First-principles data

Formula & Symmetry & System & Method & Remark & Result \\
\hline
Y$_{2}$Ir$_{3}$GaSi$_{4}$ & P$\bar{4}$m2, no. 115 & v$_{Si}$ (q = 0) defect (site 3 of 3), periodic cell with 30 atoms & DFT-PBEsol & doubtful: the average over energy may be far from the value at the Fermi level itself, and can even change the other way & density of electronic states g(E) within roughly 0.4 eV on either side of the Fermi level 0.504 states/eV per atom \\
TiNi$_{2}$ & P6$_{3}$/mmc, no. 194 & - & DFT-PBEsol & - & density of electronic states g(E) within roughly 0.4 eV on either side of the Fermi level 1.351 states/eV per atom \\
ordered Ta$_{0.4375}$Nb$_{0.5625}$ & Pm$\bar{3}$m, no. 221 & - & DFT-HSE06 & - & density of electronic states g(E) within roughly 0.4 eV on either side of the Fermi level 1.172 states/eV per atom \\
NbWRuCo5 & Pmm2 & neutral Nb vacancy, 32-atom cell & HSE12s & - & density of electronic states g(E) within roughly 0.4 eV on either side of the Fermi level 0.372 states/eV per atom \\
Ni$_{2}$Si & P$\bar{6}$2m, no. 189 & - & OFR2 & - & density of electronic states g(E) within roughly 0.4 eV on either side of the Fermi level 0.443 states/eV per atom \\
NiSeS & - & N$_{S}$ defect in a sheet, N doping level: 25% & DFT-r2SCAN & - & density of electronic states g(E) within roughly 0.4 eV on either side of the Fermi level 0.567 states/eV per atom \\
VTaNbC$_{3}$ & P3m1, no. 156 & Va$_{Ta}$ (q = 0) defect (site 2 of 2), periodic cell with 48 atoms & DFT-r2SCAN & - & density of electronic states g(E) within roughly 0.4 eV on either side of the Fermi level 0.358 states/eV per atom \\
HfZr$_{3}$NbN$_{5}$ & R3m, no. 160 & v$_{N}$ (q = 0) defect (site 4 of 5), periodic cell with 30 atoms & DFT-HSE06 & - & density of electronic states g(E) within roughly 0.4 eV on either side of the Fermi level 0.261 states/eV per atom \\
Sn$_{7}$Ge$_{4}$Si & P3m1, no. 156 & Ge$_{i}$ (q = 0) defect, periodic cell with 36 atoms & DFT (LDA) & - & density of electronic states g(E) within roughly 0.4 eV on either side of the Fermi level 0.248 states/eV per atom \\
Hf$_{2}$Zr$_{4}$Si$_{3}$ & Amm2, no. 38 & - & DFT-r2SCAN & - & density of electronic states g(E) within roughly 0.4 eV on either side of the Fermi level 0.610 states/eV per atom; modulus of rigidity (Hill average) 84.16 GPa; polycrystalline Young's modulus (Hill) 209.3 GPa; mixing enthalpy with respect to P$\bar{6}$2m Hf$_{2}$Si and P$\bar{6}$2m Zr$_{2}$Si -27.14 meV per atom; Poisson's ratio ν$_{H}$ in the Hill approximation 0.244; longitudinal acoustic velocity (polycrystalline average) 5.704 km/s \\
Sc$_{4}$Ru$_{2}$GaSn & R$\bar{3}$m, no. 166 & - & DFT-PBEsol & - & density of electronic states g(E) within roughly 0.4 eV on either side of the Fermi level 0.510 states/eV per atom \\
NbAsSe & Immm, no. 71 & - & r²SCAN+SOC & - & density of electronic states g(E) within roughly 0.4 eV on either side of the Fermi level 0.565 states/eV per atom \\
Hf$_{3}$PTe$_{3}$ & P2$_{1}$/m, no. 11 & - & r²SCAN+SOC & - & density of electronic states g(E) within roughly 0.4 eV on either side of the Fermi level 0.350 states/eV per atom \\
Ba4Cu2O4IClBr2 & Amm2 & - & DFT (LDA) & doubtful: it relaxed to a cell whose proportions differ from the given one's by over 8% & density of electronic states g(E) within roughly 0.4 eV on either side of the Fermi level 0.264 states/eV per atom; mixing enthalpy with respect to I4mm Ba$_{2}$CuO$_{2}$ClBr and I4mm Ba$_{2}$CuO$_{2}$IBr 13.61 meV per atom \\
Cu$_{3}$AsSe$_{4}$ & I$\bar{4}$2m, no. 121 & W$_{Cu}$ defect (site 2 of 2), substituted fraction x = 1/12 & DFT-PBEsol & - & density of electronic states g(E) within roughly 0.4 eV on either side of the Fermi level 0.389 states/eV per atom \\
Ni6Au2SnPb11 & Pm & - & DFT-r2SCAN & - & density of electronic states g(E) within roughly 0.4 eV on either side of the Fermi level 0.469 states/eV per atom; mixing enthalpy with respect to R$\bar{3}$m Ni$_{3}$AuSn$_{6}$ and R$\bar{3}$m Ni$_{3}$AuPb$_{6}$ 1.563 meV per atom \\
Sr2TiAlO6 & Fm-3m & La substituting for Sr, 1 in 8 & optB86b-vdW & - & density of electronic states g(E) within roughly 0.4 eV on either side of the Fermi level 0.416 states/eV per atom \\
InSb & Cmcm, no. 63 & - & AM05 & - & density of electronic states g(E) within roughly 0.4 eV on either side of the Fermi level 0.416 states/eV per atom \\
W$_{2}$MnB$_{2}$ & P4/mbm, no. 127 & Fe$_{Mn}$ defect, substituted fraction x = 1/6 & DFT-r2SCAN & not the ground state & density of electronic states g(E) within roughly 0.4 eV on either side of the Fermi level 0.347 states/eV per atom; spin polarization around the Fermi energy -9.18 %; total spin moment m$_{s}$ of the cell 14.47 μ_B; largest single-site spin moment (m$_{max}$) 2.484 μ_B \\
MnFe$_{2}$PtNi$_{2}$ & Pm, no. 6 & Li$_{Ni}$ defect (next to 6 Fe, 2 Mn, 3 Ni and 1 Pt), Li doping level: 25% & DFT-PBEsol & - & density of electronic states g(E) within roughly 0.4 eV on either side of the Fermi level 0.939 states/eV per atom; spin polarization around the Fermi energy -19.58 %; largest single-site spin moment (m$_{max}$) 3.237 μ_B \\
Y3FeAl3Si2 & P-62m & Ga substituting for Si, 1 in 6 & DFT-PBEsol & - & density of electronic states g(E) within roughly 0.4 eV on either side of the Fermi level 0.564 states/eV per atom \\
Sr$_{7}$Au$_{3}$ & P6$_{3}$mc, no. 186 & v$_{Sr}$ (q = 0) defect (site 3 of 3), periodic cell with 40 atoms & mBEEF & - & density of electronic states g(E) within roughly 0.4 eV on either side of the Fermi level 0.758 states/eV per atom \\
GaAl$_{2}$N$_{2}$P & P3m1, no. 156 & - & MS0 & - & density of electronic states g(E) within roughly 0.4 eV on either side of the Fermi level 0.035 states/eV per atom \\
TiMo$_{2}$TaS$_{8}$ & P$\bar{6}$m2, no. 187 & S$_{Mo}$ (q = 0) defect, periodic cell with 36 atoms & BEEF-vdW & - & density of electronic states g(E) within roughly 0.4 eV on either side of the Fermi level 0.399 states/eV per atom \\
Au3Ag7In2 & P2/m & - & DFT-r2SCAN & - & density of electronic states g(E) within roughly 0.4 eV on either side of the Fermi level 0.297 states/eV per atom \\
Ba$_{3}$Hg$_{10}$In & C2/m, no. 12 & Au$_{Hg}$ defect (10-fold site), substituted fraction x = 1/20 & DFT-PBEsol & - & density of electronic states g(E) within roughly 0.4 eV on either side of the Fermi level 0.500 states/eV per atom \\
ZrAuAl$_{2}$ & P4/mmm, no. 123 & Hg$_{Al}$ defect, substituted fraction x = 1/16 & DFT-PBEsol & - & density of electronic states g(E) within roughly 0.4 eV on either side of the Fermi level 0.412 states/eV per atom \\
ZrS & P4/nmm, no. 129 & Li$_{Zr}$ defect, Li doping level: 25% & SCAN+rVV10 & - & density of electronic states g(E) within roughly 0.4 eV on either side of the Fermi level 0.436 states/eV per atom \\
YPd2Si & P63/mmc & neutral Si vacancy, 32-atom cell & DFT-PBEsol & - & density of electronic states g(E) within roughly 0.4 eV on either side of the Fermi level 0.525 states/eV per atom \\
Ti4Co3 & P63/m & - & MS-B86bl & - & density of electronic states g(E) within roughly 0.4 eV on either side of the Fermi level 0.638 states/eV per atom \\
damiaoite (PtIn$_{2}$) & - & Ta$_{In}$ defect, Ta doping level: 3.12% & DFT-PBEsol & doubtful: the k-mesh, or the interpolation on it, may be too coarse & density of electronic states g(E) within roughly 0.4 eV on either side of the Fermi level 0.375 states/eV per atom \\
Co2PdCu3Sn2 & Fmmm & - & DFT-r2SCAN & - & density of electronic states g(E) within roughly 0.4 eV on either side of the Fermi level 0.408 states/eV per atom; spin polarization around the Fermi energy -23.89 %; largest single-site spin moment (m$_{max}$) 1.766 μ_B \\